Computed values

LaPdSb₂(100) slab [P4/nmm], 6.7 Å thin film; DFT (PBEsol); average nearest-neighbor distance: 2.887 Å; extent of the slab's atomic coordinates along the surface normal: 4.808 Å; min. internuclear distance: 2.607 Å
MgRh3B [Amm2], neutral B interstitial, 30-atom cell, from the pure elements; r2SCAN+SOC (remark: doubtful: it includes the strain energy of another functional's geometry); formation energy E_f: -0.07 eV
Co₂PtNi₄(100) slab [Imm2], 6.3 Å thin film; DFT (r2SCAN); average DOS within approximately ±0.2 eV of the Fermi level: 0.949 states/eV per atom; electron spin polarization in an energy window around EF: -70.18 %; max. atomic spin moment ms: 2.222 Bohr magnetons
Co₂AlSi(110) slab [P4/mmm], 11.4 Å thin film; DFT (PBEsol); specific surface energy: 2.10 J m-2
Sc5RhAu4 [P4/mmm], neutral Sc-on-Au antisite (8-fold site), 40-atom cell; DFT (r2SCAN); average displacement of first-nearest-neighbor atoms away from the defect site: 0.110 Å; maximum host-atom displacement: 0.376 Å
CrPt6Ga [P4/mmm], neutral Cr-on-Ga antisite, 32-atom cell, from the pure elements; DFT (PBEsol); formation energy E_f: 0.85 eV
TiSnSi2O8 [Pmmm]; revTPSS; orientationally averaged effective hole mass (harmonic average): 1.767 m_0
CdFeC₂O₆ [R3̄]; MN15-L; max. atomic spin moment ms: 3.755 Bohr magnetons
In₄GaAlN₆ [P3], neutral nitrogen vacancy (next to 1 Ga and 3 In), 36-site supercell, all Δμ = 0 relative to the elemental phases; DFT (LDA) (remark: doubtful: it includes the strain energy of another functional's geometry); formation energy E_f: 2.15 eV
MgBe₂Zn₂S₅(112̄0) slab [R3m], 3.7 Å thin film; DFT (PBEsol); specific surface energy: 0.37 J m-2
L12 MnPt3 [Pm-3m], Ni substituting for Pt, 1 in 24; PBEsol+DMFT; maximum long-time d-shell magnetic moment in the paramagnetic phase: 3.870 Bohr magnetons; largest instantaneous d-shell magnetic moment: 3.988 Bohr magnetons
Cs₂Cu₂Cd₂SeS₃ [Cm]; DSH; calculated Eg: 3.97 eV